| crystal | space group | system | method | result | measured |
|---|---|---|---|---|---|
| ordered GaP0.8Sb0.2(100) surface | I-4m2, #119 | 5.9 Å slab | PBEsol | surface formation energy 0.79 J m-2 | - |
| Hf2ZrSe6 | C2/m | sheet, 2 layers | PBE+D3(BJ) | ionization potential (IP) 5.45 eV | - |
| tetradymite-type Bi2SeTe2 | R-3m | sheet, 2 layers | PBE+D3(BJ) | calculated minimum direct band gap 0.562 eV | bulk Bi2SeTe2 (R-3m): band gap 0.3 eV |
| F1 N1 Sr2 | R-3m, #166 | - | PET-MAD-S 1.6 (machine-learned potential) | bulk modulus B 57 GPa | - |